Computed values

At the r2SCAN meta-GGA level, lithium at the copper position (Li_Cu) (site 2 of 2) in Cu3SiTe4 in I-42m (1 in 12) shows a D(E) averaged from about 0.4 eV below to about 0.4 eV above E_F of 0.451 states/eV per atom.